{"compound": "interstitial hydrogen in amorphous indium aluminum zinc oxide (In:Al:Zn = 3:1:2)", "system": "number of atoms: 154, sample index: 2", "method": "DFT-r2SCAN", "remark": "a learned potential made the glass; the activation energy is too high, to judge by measurements on In-Ga-Zn oxides", "long-range migration barrier from the deepest site (charge +1) [eV]": 1.44}
{"compound": "interstitial H in non-crystalline In-Si oxide of metal ratio In:Si = 14:1", "system": "number of atoms: 152, sample index: 5", "method": "DFT-HSE06", "remark": "a learned potential made the glass; the activation energy is too high, to judge by measurements on In-Ga-Zn oxides", "long-range migration barrier from the deepest site (charge +1) [eV]": 1.36}
{"compound": "interstitial H in non-crystalline In-Mg oxide of metal ratio In:Mg = 5:1", "system": "number of atoms: 145, sample index: 3", "method": "HSE06 (relaxed in HSE06)", "remark": "a learned potential made the glass; the activation energy is too high, to judge by measurements on In-Ga-Zn oxides", "long-range migration barrier from the deepest site (charge +1) [eV]": 1.36}
{"compound": "interstitial H in non-crystalline In-W oxide of metal ratio In:W = 14:1", "system": "number of atoms: 156, sample index: 6", "method": "DFT-r2SCAN", "remark": "a learned potential made the glass; the activation energy is too high, to judge by measurements on In-Ga-Zn oxides", "long-range migration barrier from the deepest site (charge +1) [eV]": 1.51}
{"compound": "interstitial H in amorphous In-Ge oxide (In:Ge = 5:1)", "system": "155-atom sample no. 2", "method": "DD-PBE0", "remark": "a learned potential made the glass; the activation energy is too high, to judge by measurements on In-Ga-Zn oxides; corrected for the glass's own relaxation", "long-range migration barrier from the deepest site (charge +1) [eV]": 1.45}
{"compound": "interstitial H in non-crystalline Ga-Zn oxide of metal ratio Ga:Zn = 1:2", "system": "number of atoms: 156, sample index: 6", "method": "DFT-r2SCAN", "remark": "a learned potential made the glass; the activation energy is too high, to judge by measurements", "long-range migration barrier from the deepest site (charge +1) [eV]": 1.08}
{"compound": "interstitial hydrogen in amorphous indium silicon zinc oxide (In:Si:Zn = 3:1:2)", "system": "number of atoms: 145, sample index: 3", "method": "DFT-r2SCAN", "remark": "a learned potential made the glass; the activation energy is too high, to judge by measurements on In-Ga-Zn oxides", "long-range migration barrier from the deepest site (charge +1) [eV]": 1.21}